Simulation summary

[DFT (LDA)] trigonal Cd5HgSe6 in P-3m1, #164, fixed Cd5HgS6 cell: theoretical band gap = 0.00 eV